First-principles data

Task: estimate the DFT-LDA result for Al substituting for Zn (site 1 of 2) in MgZnSe2 in Cm (under +0.8% of biaxial strain in the (10-10) plane ({211} on the underlying cubic axes), 1 in 8) (remark: doubtful).
Answer: net spin magnetization integrated over the cell 0.001 μ_B and maximum spin magnetic moment on a single atom 0.000 μ_B

Q: What does HSE give for a (100)-oriented film of AgBS2 (roughly 13 angstroms thick, using the ordered phase's crystallographic axes)?
A: The theoretical energy gap is 2.38 eV.

Q: What does GGA-PBEsol give for a neutral vacant ruthenium site (site 2 of 2) in Ru2CoNiAl4 in P4/mmm (32-site supercell, all Δμ = 0 relative to the elemental phases)?
A: The defect formation energy is 1.41 eV.

Q: What does PET-OMAD-S (machine-learned potential) give for YAu3 in Pmmn?
A: The average volume per atom is 19.1 Å^3/atom.

Task: estimate the r²SCAN result for the (11-20) surface plane of Ba2H3I in P-3m1 (4.4 Å thick film).
Answer: E_vac − E_CBM 1.16 eV

Task: estimate the DFT-LDA result for Co7PdNi2 in P3m1.
Answer: average DOS within approximately ±0.4 eV of the Fermi level 1.111 states/eV per atom, spin polarisation near the Fermi level -52.69 % and maximum spin magnetic moment on a single atom 1.652 μ_B

Task: estimate the CHGNet 0.3.0 (machine-learned potential) result for KRbCoF6 in F-43m.
Answer: bulk modulus B 21 GPa

Task: estimate the r²SCAN result for a neutral Ti vacancy in MgHfTi2C in P4/mmm (30-atom cell, from the pure elements).
Answer: defect formation energy 3.52 eV

Task: estimate the r²SCAN result for LaRhSi in P213.
Answer: cell parameter a 6.392 Å, crystallographic density D_x 6.863 g cm⁻³, avg. NN distance r_NN 2.595 Å and shortest interatomic distance 2.322 Å

Q: What does r²SCAN+SOC give for Pt2Ag in P3?
A: The average DOS within approximately ±0.4 eV of the Fermi level is 0.764 states/eV per atom.

Task: estimate the r²SCAN result for Ti4CoCu3 in I4mm.
Answer: E_f -0.10 eV atom⁻¹

Q: What does r²SCAN give for the (100) surface plane of WTiSiGe3 in C2 (8.4 Å thick film)?
A: The average DOS within approximately ±0.2 eV of the Fermi level is 0.445 states/eV per atom.

Q: What does HSEsol give for SnPd7Te8 in P3m1 (dopants close together) (remark: doubtful: it includes the strain energy of another functional's geometry)?
A: The pair association energy (negative favors association) is -0.181 eV.

Q: What does r²SCAN give for alpha-ZrSi in Pnma?
A: The average DOS within approximately ±0.4 eV of the Fermi level is 0.290 states/eV per atom.

Q: What does r²SCAN give for the (010) surface plane of Ag2HgSnS3Te in Cm (12.3 Å thick film)?
A: The E_vac − E_CBM is 5.03 eV.

Task: estimate the HSE result for a lithium atom occupying a ruthenium lattice site in orthorhombic ruthenium diboride (site fraction 1/8).
Answer: average DOS within approximately ±0.4 eV of the Fermi level 0.143 states/eV per atom

Task: estimate the PET-OMat-S (machine-learned potential) result for PtAg3Zn4 in P4/mmm (remark: doubtful: it relaxed to a cell whose proportions differ from the given one's by over 8%).
Answer: average volume per atom 15.8 Å^3/atom

Q: What does r²SCAN give for FeCo2Pd2 in P-1?
A: The net spin moment is 1.46 μB per atom.

Task: estimate the HSE result for a neutral As interstitial in Sc3AsS2 in Immm (30-atom cell).
Answer: average DOS within approximately ±0.4 eV of the Fermi level 0.333 states/eV per atom

Q: What does r²SCAN+SOC give for an indium atom occupying an aluminum lattice site in LaAlGe (lanthanum aluminum germanide) in P63/mmc (site fraction 1/12)?
A: The average DOS within approximately ±0.4 eV of the Fermi level is 0.379 states/eV per atom.

Task: estimate the vdW-DF-cx result for a rhodium atom occupying a tantalum lattice site in cubic tantalum monocarbide (site fraction 1/16).
Answer: average DOS within approximately ±0.4 eV of the Fermi level 0.367 states/eV per atom

Task: estimate the MS-PBEl result for the (111) surface plane of L12 titanium trialuminide in Pm-3m (4.6 Å thick film).
Answer: WF 4.25 eV

Q: What does DFT-LDA give for the (11-20) surface plane of CaTaN2 in R-3m (9.4 Å thick film) (remark: doubtful: it includes the strain energy of another functional's geometry)?
A: The surface formation energy is 2.33 J m-2.

Task: estimate the HSE12s result for a bismuth atom occupying a tellurium lattice site (site 7 of 8) in ordered Mg0.125Cd0.75Hg0.125Te in Pm (site fraction 1/16) (remark: doubtful: a missing or small moment may come from starting with too little spin, or none).
Answer: theoretical max. energy gap near E_F 0.864 eV, net spin magnetization integrated over the cell 0.000 μ_B and maximum spin magnetic moment on a single atom 0.000 μ_B

Task: estimate the PET-OMAD-S (machine-learned potential) result for Hf3C2 in R-3m.
Answer: average volume per atom 14.7 Å^3/atom

Q: What does GGA-PBEsol give for Ba3SnN in P63/mmc?
A: The E_f is -0.66 eV atom⁻¹.

Task: estimate the r²SCAN result for a neutral N vacancy (next to 3 In and 1 Sc) in ScIn3GaN5 in R3m (30-atom cell) (remark: doubtful: the moment doesn't fit the electron count, so bands are partly filled on this k-mesh).
Answer: theoretical max. energy gap near E_F 1.068 eV and theoretical highest occupied to lowest unoccupied eigenvalue gap 0.000 eV

Task: estimate the r²SCAN result for Si substituting for Sb (site 2 of 4) in Ga5AlAs2Sb4 in Pm (25% Si).
Answer: cell parameter a 7.228 Å, b-axis lattice constant 4.144 Å, c-axis length 10.24 Å, average distance from the impurity site to the 4 nearest atoms 2.430 Å and change in average atomic volume -4.672 %

Task: estimate the r²SCAN result for a neutral Mo vacancy (site 2 of 3) in a sheet of NbMo3S8 (36-atom cell, from the pure elements).
Answer: defect formation energy 7.33 eV

Task: estimate the r²SCAN result for a neutral Cu vacancy (site 4 of 4) in AgCu8In3 in P3m1 (36-atom cell).
Answer: mean outward NN displacement Δr around the defect -0.032 Å and maximum host-atom displacement Δr_max 0.108 Å

Task: estimate the r²SCAN result for Ca3Ag3Ga in P-1.
Answer: average DOS within approximately ±0.4 eV of the Fermi level 0.555 states/eV per atom

Q: What does WC give for Rh2Co3 in I4/mmm (remark: doubtful: it includes the strain energy of another functional's geometry)?
A: The E_f is 0.07 eV atom⁻¹.